compound & symmetry & system & theory & remark & result \\
\hline
SrLaCu2Sb2 & P-3m1 & K substituting for La, 1 in 4 & BLYP & - & D(E) averaged from about 0.4 eV below to about 0.4 eV above E$_{F}$ 0.347 states/eV per atom \\
PdPt$_{2}$Al & P4/mmm & - & r2SCAN+rVV10 & - & computed band gap E$_{g}$ 0.0 eV \\
LaRhAl11 & P-1 & - & MS1 & - & D(E) averaged from about 0.4 eV below to about 0.4 eV above E$_{F}$ 0.384 states/eV per atom \\
Zr$_{5}$Ge$_{3}$ & P6$_{3}$/mcm & point defect $\mathrm{Sn_{Zr}}$ (8-fold site), 1 out of 20 & DFT-PBEsol & - & D(E) averaged from about 0.4 eV below to about 0.4 eV above E$_{F}$ 0.576 states/eV per atom \\
rhombohedral neodymium oxide fluoride & - & (11$\bar{2}$0)-oriented surface, 3.9 Å thick film & SOGGA & - & largest local magnetic moment (spin contribution) 2.840 μ_B \\
TiAu$_{3}$Zn$_{2}$ & P4/mmm & (110)-oriented surface, 10.8 Å thick film & DFT-HSE06 & doubtful & spin polarization P close to the Fermi level 14.58 % \\
PtAu$_{3}$ & Pmmm & neutral point defect $\mathrm{V_{Au}}$ (next to 10 Au and 2 Pt), Pt-rich limit, 32-atom supercell & r2SCAN+SOC & doubtful: it includes the strain energy of another functional's geometry & E$_{form}$ 0.9 eV \\
Sr$_{2}$Ga$_{3}$ & Cmcm & (001)-oriented surface, 8.6 Å thick film & DFT-HSE06 & - & D(E) averaged from about 0.2 eV below to about 0.2 eV above E$_{F}$ 0.525 states/eV per atom \\